First-principles data

crystal & symmetry & system & theory & DOS near EF (about ±0.4 eV) [states/eV per atom] \\
\hline
YAu2Ga2 & I4/mmm & Al substituting for Ga, 1 in 10 & PBEsol & 0.454 \\
orthorhombic trichromium dicarbide (Cr₃C₂) & #63 & silicon on the carbon site (SiC) (6-fold site), 1-in-12 replacement & optB88-vdW & 0.832 \\